[rev-vdW-DF2//r2SCAN+rVV10] SiH3(NMe2) adsorbed on hydroxylated hexagonal La2O3(0001), with 10.0 OH per nm², intact molecule, surface coverage 0.83 nm^-2 (remark: not checked against measurements; one of several forms of this termination; the surface is metastable, as it has a lower form): adsorption energy (negative if bound) = -0.76 eV
[PBEsol ΔSCF on r2SCAN+rVV10 geometries] Ir(111), with a quarter layer of O in fcc hollows (2×2), surface Ir atom (bonded to 9 Ir, and to C of the adsorbate; 1.2 Å below the adsorbate-free surface's top heavy atom; one of 2 alike) beside reacted Mo(CO)6 (split into C5MoO5 (on Ir and O) and CO (on Ir)), coverage 0.98 per nm² (remark: its lab check passed, but had no case like this; other products may be lower): core-level Ir 4f7/2 binding energy (from the Fermi level, calibrated to one measured line) = 60.40 eV, core-level Ir 4f7/2 binding-energy shift (relative to the substrate's own line) = -0.40 eV